DFT results

indium gallium zinc oxide (P2/m), vacancy on the In sublattice, Ga and Zn ordered in rows, charge -1, spin 1, on the In site with 6 O at a mean 2.19 Å, about C2h symmetry, nucleus: In with 6 O at 2.09 to 2.26 Å, 2.23 Å from the atom with the most spin, mean of 4 alike by HSE06 (remark: this charge is never the stable one; the isotropic part lacks core polarization) -> isotropic part of the ¹¹⁵In hyperfine interaction -39.5 MHz, axial hyperfine parameter b for indium-115 (with A∥ = a + 2b) -1.08 MHz